When an O atom (neighbours Ga at 1.86 Å (which has 4 O), Zn at 1.97 Å (4 O), In at 2.10 Å (4 O); 3.23 Å from the defect) at an O vacancy (charge +1; the missing O was bonded to 2 In and 1 Ga; nearest metals In at 2.1 Å, In at 2.2 Å, Ga at 3.0 Å, In at 3.2 Å and Ga at 3.5 Å) in InGaZnO₄ in the amorphous phase is calculated with LAK on r2SCAN geometries (remark: a learned potential made the glass; it may ionize in a larger cell; this form is never the stable one in HSE06), the s-projected atomic spin population (PAW sphere) is 0.005 electrons and the atomic p spin population (PAW sphere) is 0.051 electrons.